crystal; symmetry; case; theory; remark; result; observed
Al2TeSe; -; Bi_Se in a sheet, 1 out of 12; HSE06; doubtful; VBM depth below vacuum 5.71 eV; -
Mo2WFe3Ge2; Pmm2, No. 25; -; rSCAN; -; net magnetic moment μ 0.93 μB/atom; -
MgZnSe2(10-10) surface; P6_3mc, No. 186; d_slab = 7.2 Å; PBE; -; VBM depth below vacuum 5.93 eV; -
CsCrCl3; C2/m; -; r2SCAN; "not the ground state; doubtful: it includes the strain energy of another functional's geometry"; E_f -1.80 eV/atom; -
In2PAs(11-20) surface; R-3m, No. 166; d_slab = 9.8 Å; WC+SOC; -; mean density of states in a window of roughly ±0.2 eV centred on EF 0.550 states/eV per atom; -
HfTa2MoW2C6; Pm, No. 6; -; PBE; doubtful: the cell and its end members may not have kept one structure; ΔH_mix relative to HfTa2Mo3C6 (Pm) and HfTa2W3C6 (Pm) 0.695 meV/atom; -
Au3Ag3Sn2; Amm2, No. 38; -; PBEsol; doubtful; mean density of states in a window of roughly ±0.4 eV centred on EF 0.310 states/eV per atom; -
4H-SiC; -; Bi_Si (site 1 of 2), 1 out of 16; PET-OMat-S+D3(BJ) (machine-learned potential); -; substitution energy E_sub 5.50 eV; -
CrNbC2(11-20) surface; P-6m2, No. 187; d_slab = 4.4 Å; PBE; doubtful; mean density of states in a window of roughly ±0.2 eV centred on EF 1.172 states/eV per atom; -
hexagonal MoTe2; -; free-standing 2D crystal, 2-layer-thick film; r2SCAN; doubtful; harmonic mean of the directional hole effective masses 0.657 m_e; -
B1 PbTe(001) surface; -; d_slab = 19.7 Å; LDA; -; computed band gap 0.98 eV; bulk PbTe (Fm-3m): band gap 0.32 eV (direct)
InGaSe3; -; Pb substituting for In in a sheet, 25% Pb; rev-vdW-DF2; doubtful; vacuum work function 5.66 eV; -
α-quartz SiO2(0001) surface; P3_121, No. 152; d_slab = 5.5 Å; PBEsol; -; surface energy σ 2.34 J/m²; SiO2 (quartz, P3121): mean surface energy 0.78 J/m² (powder)
In2Al2AsP2Sb; Pm; -; PET-OMAD-S (machine-learned potential); -; "shear modulus (VRH average) 28.72 GPa; isotropic Young's modulus in the Voigt–Reuss–Hill (VRH) scheme 74.47 GPa; highest Gamma-point phonon wavenumber of the calculated cell 398.3 cm⁻¹; ΔH_mix relative to In2Al2P3Sb (Amm2) and In2Al2As3Sb (Amm2) 4.273 meV/atom; ν (Hill average) 0.297; empirically estimated Vickers hardness 4.336 GPa"; -
C40 TaSi2(0001) surface; -; d_slab = 13.1 Å; PBEsol; -; surface energy σ 2.62 J/m²; -
W2Mo2S3Se5; P3m1, No. 156; Sc_W (next to 6 Se), 1 out of 6; PBE+D3(BJ); -; substitution energy E_sub -0.17 eV; -